First-principles data

La2ScIn3 (P4/mmm) / r2SCAN meta-GGA / shear modulus: 26.4 GPa / Young's modulus: 68.5 GPa / Poisson ratio: 0.30 / density: 6.62 g/cm³ / hydrostatic bulk modulus: 55.8 GPa / universal anisotropy index: 2.5
Pd12AuBi3 (P4/mmm) / r2SCAN meta-GGA / shear modulus: 45.9 GPa / Young's modulus: 125 GPa / Poisson ratio: 0.36 / density: 13 g/cm³ / hydrostatic bulk modulus: 147 GPa / universal anisotropy index: 0.25
Nd2Rh2In (P4/mbm) / r2SCAN meta-GGA / shear modulus: 29.6 GPa / Young's modulus: 80.4 GPa / Poisson ratio: 0.36 / density: 8.96 g/cm³ / hydrostatic bulk modulus: 94.2 GPa / universal anisotropy index: 0.48
B4 C3 Cu4 Y3 (#139) / r2SCAN meta-GGA / shear modulus: 79.9 GPa / Young's modulus: 204 GPa / Poisson ratio: 0.27 / density: 5.89 g/cm³ / hydrostatic bulk modulus: 151 GPa / universal anisotropy index: 0.43
CsW3Br3Cl4 (P-31c) / r²SCAN+U+rVV10 / shear modulus: 6.7 GPa / Young's modulus: 17.5 GPa / Poisson ratio: 0.30 / density: 5.51 g/cm³ / hydrostatic bulk modulus: 14.9 GPa / universal anisotropy index: 1.7
Al2 Mg1 Pt2 Zr1 (#164) / r2SCAN meta-GGA / shear modulus: 54.0 GPa / Young's modulus: 144 GPa / Poisson ratio: 0.33 / density: 9.27 g/cm³ / hydrostatic bulk modulus: 138 GPa / universal anisotropy index: 0.37
Al1 La3 (#221) / r2SCAN meta-GGA / shear modulus: 19.0 GPa / Young's modulus: 49.1 GPa / Poisson ratio: 0.29 / density: 5.95 g/cm³ / hydrostatic bulk modulus: 39.4 GPa / universal anisotropy index: 0.38 [experiment: density 5.576 g/cm³ (cubic, X-ray density)]
B1 Gd3 O9 W1 (#173) / r2SCAN meta-GGA / shear modulus: 62.5 GPa / Young's modulus: 162 GPa / Poisson ratio: 0.30 / density: 7.84 g/cm³ / hydrostatic bulk modulus: 134 GPa / universal anisotropy index: 0.04
Cr1 Pt4 Rh4 (#139) / r2SCAN meta-GGA / shear modulus: 127 GPa / Young's modulus: 325 GPa / Poisson ratio: 0.28 / density: 16 g/cm³ / hydrostatic bulk modulus: 250 GPa / universal anisotropy index: 0.27
Ir1 P1 Pr1 (#109) / r2SCAN meta-GGA / shear modulus: 48.6 GPa / Young's modulus: 131 GPa / Poisson ratio: 0.35 / density: 9.97 g/cm³ / hydrostatic bulk modulus: 143 GPa / universal anisotropy index: 0.12
MgCl2·2H2O (#12) / r²SCAN+rVV10 / shear modulus: 13.3 GPa / Young's modulus: 34.4 GPa / Poisson ratio: 0.29 / density: 1.99 g/cm³ / hydrostatic bulk modulus: 23.9 GPa / universal anisotropy index: 1.4
Ag1 Ge2 O6 Sr1 (#15) / r2SCAN meta-GGA / shear modulus: 22.2 GPa / Young's modulus: 60.9 GPa / Poisson ratio: 0.37 / density: 4.75 g/cm³ / hydrostatic bulk modulus: 76.8 GPa / universal anisotropy index: 1.7
Ag6 Co1 F12 (#2) / r²SCAN+U / shear modulus: 14.2 GPa / Young's modulus: 39.8 GPa / Poisson ratio: 0.40 / density: 5.70 g/cm³ / hydrostatic bulk modulus: 64.7 GPa / universal anisotropy index: 0.36
B1 C1 Hf2 (#63) / r2SCAN meta-GGA / shear modulus: 165 GPa / Young's modulus: 396 GPa / Poisson ratio: 0.20 / density: 12.3 g/cm³ / hydrostatic bulk modulus: 218 GPa / universal anisotropy index: 0.12
Ru4 Si1 V3 (#166) / r2SCAN meta-GGA / shear modulus: 123 GPa / Young's modulus: 319 GPa / Poisson ratio: 0.30 / density: 9.29 g/cm³ / hydrostatic bulk modulus: 266 GPa / universal anisotropy index: 0.04
VNiPt6 (P4/mmm) / r2SCAN meta-GGA / shear modulus: 103 GPa / Young's modulus: 270 GPa / Poisson ratio: 0.32 / density: 18.3 g/cm³ / hydrostatic bulk modulus: 243 GPa / universal anisotropy index: 0.21